{"compound": "InGaZnO4 in a low-density amorphous state at 5.53 g/cm³", "system": "O atom (neighbours Ga at 1.82 Å (which has 4 O), Ga at 1.82 Å (3 O), In at 2.16 Å (6 O); 3.1 Å from the defect) at an O vacancy with one H 2.3 Å away (charge 0; as H on metal; the missing O was bonded to 1 Ga and 2 Zn; the metals nearest to the vacant site are Ga at 1.6 Å, Zn at 2.0 Å, Zn at 2.7 Å, Ga at 3.0 Å and Ga at 3.7 Å)", "method": "DFT-r2SCAN", "remark": "not checked against measurements; a learned potential made the glass; the structure isn't a minimum in HSE06; it may ionize in a larger cell; this form is never the stable one in HSE06", "¹⁷O isotropic hyperfine coupling constant [MHz]": -50.8, "smallest-magnitude principal component of the oxygen-17 hyperfine interaction [MHz]": -43.5, "¹⁷O hyperfine principal value (intermediate in magnitude) [MHz]": -43.6, "¹⁷O HFC tensor principal value of greatest magnitude [MHz]": -65.2}
{"compound": "amorphous In-Zn oxide (In:Zn = 5:1)", "system": "O atom (neighbours Zn at 1.96 Å (which has 4 O), In at 2.11 Å (5 O), In at 2.20 Å (4 O), In at 2.27 Å (6 O); 2.42 Å from the defect) at an O vacancy with one H 2.6 Å away (charge 0; as H on metal; the missing O was bonded to 3 In; the metals nearest to the vacant site are In at 2.0 Å, In at 2.1 Å, In at 2.3 Å, Zn at 3.3 Å and Zn at 3.3 Å)", "method": "LAK on r2SCAN geometries", "remark": "not checked against measurements; a learned potential made the glass; it may ionize in a larger cell; this form is never the stable one in HSE06", "¹⁷O isotropic hyperfine coupling constant [MHz]": -98.0, "smallest-magnitude principal component of the oxygen-17 hyperfine interaction [MHz]": -85.0, "¹⁷O hyperfine principal value (intermediate in magnitude) [MHz]": -85.0, "¹⁷O HFC tensor principal value of greatest magnitude [MHz]": -125}
{"compound": "non-crystalline In–Ga–Zn oxide with [In]:[Ga]:[Zn] = 4:1:1", "system": "O atom (neighbours Ga at 1.85 Å (which has 4 O), Zn at 2.00 Å (5 O), In at 2.24 Å (5 O); 2.35 Å from the defect) at an O vacancy with one H 4.0 Å away (charge 0; as H on metal; the missing O was bonded to 3 In and 1 Ga; the metals nearest to the vacant site are In at 1.8 Å, In at 1.9 Å, In at 2.5 Å, In at 3.3 Å and In at 3.4 Å)", "method": "LAK on r2SCAN geometries", "remark": "not checked against measurements; a learned potential made the glass; it may ionize in a larger cell; this form is never the stable one in HSE06", "¹⁷O isotropic hyperfine coupling constant [MHz]": -62.4, "smallest-magnitude principal component of the oxygen-17 hyperfine interaction [MHz]": -51.1, "¹⁷O hyperfine principal value (intermediate in magnitude) [MHz]": -51.3, "¹⁷O HFC tensor principal value of greatest magnitude [MHz]": -85.0}
{"compound": "non-crystalline In–Ga–Zn oxide with [In]:[Ga]:[Zn] = 1:2:1", "system": "O atom (neighbours Ga at 1.92 Å (which has 4 O), Ga at 1.94 Å (4 O), In at 2.34 Å (5 O), In at 2.38 Å (6 O); 3.14 Å from the defect) at an O vacancy with two H 2.4 and 2.7 Å away (charge +1; as H2; the missing O was bonded to 1 In, 1 Ga and 1 Zn; the metals nearest to the vacant site are Ga at 2.0 Å, Zn at 2.0 Å, In at 2.9 Å, Ga at 3.1 Å and Ga at 3.2 Å)", "method": "HSE06 on r2SCAN geometries", "remark": "not checked against measurements; a learned potential made the glass; this form is never the stable one in HSE06", "¹⁷O isotropic hyperfine coupling constant [MHz]": -31.2, "smallest-magnitude principal component of the oxygen-17 hyperfine interaction [MHz]": -21.6, "¹⁷O hyperfine principal value (intermediate in magnitude) [MHz]": -21.8, "¹⁷O HFC tensor principal value of greatest magnitude [MHz]": -50.2}
{"compound": "amorphous In-Ga-O with In:Ga = 2:1", "system": "O atom (neighbours Ga at 1.90 Å (which has 4 O), In at 2.13 Å (5 O), In at 2.29 Å (6 O); 2.23 Å from the defect) at an O vacancy (charge +1; the missing O was bonded to 2 In and 1 Ga; nearest metals In at 2.0 Å, Ga at 2.0 Å, In at 2.0 Å, In at 3.5 Å and In at 3.9 Å)", "method": "LAK on r2SCAN geometries", "remark": "not checked against measurements; a learned potential made the glass; the structure isn't a minimum in HSE06; it may ionize in a larger cell; this form is never the stable one in HSE06", "¹⁷O isotropic hyperfine coupling constant [MHz]": -48.5, "smallest-magnitude principal component of the oxygen-17 hyperfine interaction [MHz]": -39.7, "¹⁷O hyperfine principal value (intermediate in magnitude) [MHz]": -39.9, "¹⁷O HFC tensor principal value of greatest magnitude [MHz]": -66.0}
{"compound": "non-crystalline In–Ga–Zn oxide with [In]:[Ga]:[Zn] = 10:1:1", "system": "O atom (neighbours Ga at 1.93 Å (which has 4 O), In at 2.10 Å (4 O), In at 2.26 Å (5 O), In at 2.29 Å (4 O); 5.27 Å from the defect) at an O vacancy holding one H (charge 0; as H on metal; the missing O was bonded to 2 In and 1 Ga; nearest metals Ga at 2.1 Å, In at 2.4 Å, In at 2.8 Å, In at 3.2 Å and In at 3.5 Å)", "method": "HSE06 on r2SCAN geometries", "remark": "not checked against measurements; a learned potential made the glass; it may ionize in a larger cell; this form is never the stable one in HSE06", "¹⁷O isotropic hyperfine coupling constant [MHz]": -107, "smallest-magnitude principal component of the oxygen-17 hyperfine interaction [MHz]": -96.0, "¹⁷O hyperfine principal value (intermediate in magnitude) [MHz]": -96.0, "¹⁷O HFC tensor principal value of greatest magnitude [MHz]": -128}
{"compound": "non-crystalline In–Ga–Zn oxide with [In]:[Ga]:[Zn] = 1:3:2", "system": "O atom (neighbours Ga at 1.88 Å (which has 4 O), Ga at 1.90 Å (3 O), Ga at 1.91 Å (4 O); 1.79 Å from the defect) at an O vacancy (charge +1; the missing O was bonded to 3 Ga; nearest metals Ga at 2.1 Å, Ga at 2.5 Å, Ga at 2.6 Å, Zn at 2.7 Å and Ga at 3.5 Å)", "method": "DFT-r2SCAN", "remark": "not checked against measurements; a learned potential made the glass; this form is never the stable one in HSE06", "¹⁷O isotropic hyperfine coupling constant [MHz]": -80.0, "smallest-magnitude principal component of the oxygen-17 hyperfine interaction [MHz]": -68.0, "¹⁷O hyperfine principal value (intermediate in magnitude) [MHz]": -69.0, "¹⁷O HFC tensor principal value of greatest magnitude [MHz]": -104}